DFT results

Within r2SCAN meta-GGA, Pd2Co12RhCu in Imm2, #44 (remark: doubtful: it includes the strain energy of another functional's geometry) is found to have an energy of mixing from RhCo6Pd and CuCo6Pd in the P-6m2 structure of -1.595 meV/atom.